When PbIn2O5 (Cmcm) is calculated with HSE06 hybrid DFT, the calculated min. direct gap is 1.73 eV. When AgZn2InTe4 (#121) is calculated with AFQMC on the volume (with the RPA's size correction), the equilibrium volume V_0 from auxiliary-field QMC is 30.68 A^3/atom, the relative AFQMC correction to the equilibrium volume is -1.7 % and the B_AFQMC is 51 GPa. In the lab, La3Ni2B2N3 (I4/mmm) shows a density of 6.942 g/cm³ (tetragonal, calculated from X-ray cell). When La3Ni2B2N3 (#139) is calculated with r2SCAN meta-GGA, the theoretical density is 7.06 g/cm3, the energy above the convex hull of competing phases is 14 meV per atom, the E_coh is 5.93 eV per atom and the DOS at E_F is 0.35 per eV per atom. When the (001) facet of Cu2CdSiTeS3 (#8) is calculated with r2SCAN meta-GGA (remark: may be polar), the specific surface energy is 0.83 J/m^2. We ran PBEsol, with HSE06's band energies on Ga2SiTe (#122) and found that its momentum relaxation time τ_m of electrons is 50 fs, its μ_e (best axis, full e–ph matrix elements) is 330 cm² V⁻¹ s⁻¹, its n-type Seebeck coefficient magnitude predicted by that model for 10¹⁸ carriers/cm³ is 490 μV K⁻¹, its HSE06 electron DOS effective mass is 1.10 m_e, its electron mobility perpendicular to the c axis in a tetragonal, trigonal or hexagonal crystal is 330 cm² V⁻¹ s⁻¹ and its μ(m*_DOS/m_0)^(3/2) for electrons is 320 cm² V⁻¹ s⁻¹. We ran r2SCAN meta-GGA on VFeAs2 (#26) and found that its width of the hyperbolic energy window is 0.00 eV, its CIE 1976 a,b chroma is 5, its perceptual lightness L* is 76, its a* (+ red, − green) is -2, its CIELAB yellow-blue coordinate b* is 4 and its minimum plasma energy over polarizations is 0.58 eV. When K3Tl(TeO3)2 (#147) is calculated with r2SCAN with the gap of HSE06, with independent particles, the k_film(532 nm) is 0.00 and the optical constant n of the film at a wavelength of 532 nm is 1.91. When Ga8O5(BO4)(BO3)3 (#8) is calculated with TASK, the calculated E_g,dir^TASK − E_g,fund^TASK is 0.02 eV. When In5As3S3 (#8) is calculated with HSE06 hybrid DFT, the calculated VBM–CBM gap is 1.50 eV. When CdInSbTe (#31) (temperature: 300) is calculated with Boltzmann equation in r2SCAN, the BTE-calculated mean phonon thermal conductivity κ_ph at 300 K using the r²SCAN functional is 5.04 W/m-K, the lattice thermal conductivity along the least conductive direction at 300 K (r2SCAN) is 4.52 W/m-K, the ratio of maximum to minimum directional lattice thermal conductivity at 300 K from the Boltzmann transport equation with the r2SCAN functional is 1.21, the mean ratio of phonon line width to phonon frequency at 300 K (DFT-BTE, r2SCAN) is 1.74 % and the r2SCAN BTE coherent share of κ_lat at 300 K is 1.71 %. We ran r2SCAN meta-GGA on ZnSb4O9 (#13) and found that its highest principal lattice thermal conductivity (LTC) at 300 K from an r2SCAN phonon BTE calculation is 4.49 W/m-K. We ran an index that was given by hand on HfNbB2 (#38) (gap: HSE06, wavelength: 365, period: 100, width: 30, height: 150) (remark: with an index that was given by hand) and found that its 365 nm extinction ratio as a wire-grid polarizer is 31.5 dB, its transmission of the wire grid at 365 nm is 66 %, its optical constant n of the film at a wavelength of 365 nm is 2.60 and its k_film(365 nm) is 2.79. When the (101) facet of Cu2Al2Te3S (#5) is calculated with r2SCAN meta-GGA, the specific surface energy is 0.42 J/m^2. When tetragonal BaNi2As2 is calculated with r2SCAN+rVV10, the theoretical density is 6.80 g/cm3, the energy above the convex hull of competing phases is -8 meV per atom, the E_coh is 4.39 eV per atom and the DOS at E_F is 0.69 per eV per atom. When Y3SiTe2 (#71) is calculated with r2SCAN+rVV10, the theoretical density is 5.48 g/cm3, the energy above the convex hull of competing phases is 20 meV per atom, the E_coh is 5.25 eV per atom and the DOS at E_F is 0.33 per eV per atom. We ran r2SCAN meta-GGA on LaO(O2) (#63) (remark: the magnetic order is undecided) and found that its site magnetic moment (max.) is 0.33 Bohr magnetons, its magnetic polarization J is 0.00 T and its FM stabilisation energy against the most favourable competing order is -1 meV per magnetic atom.